compound; theory; remark; result
gas-phase oxidative addition RhCp + H2O → RhHCp(OH); transition-state theory with Eckart tunneling on PW6B95-D3(BJ)//ωB97X-D3(BJ); "the same calculation in ωB97M-V missed its lab check on rates; needs a change of spin, so may be far slower; may be far slower at low pressure"; "log10 k (k in cm³ molecule⁻¹ s⁻¹, 100 °C, singlet path, high-pressure limit) -18.0; log10 k (k in cm³ molecule⁻¹ s⁻¹, 200 °C, singlet path, high-pressure limit) -17.0; log10 k (k in cm³ molecule⁻¹ s⁻¹, 300 °C, singlet path, high-pressure limit) -16.3; log10 k (k in cm³ molecule⁻¹ s⁻¹, 400 °C, singlet path, high-pressure limit) -15.8"
the gas-phase dissociative electron attachment e⁻ + SiMe2(NEt2) → SiMe2⁻ + NEt2; CCSD(T)//ωB97X-D3(BJ); not checked against measurements; thermochemical threshold at 0 K 2.45 eV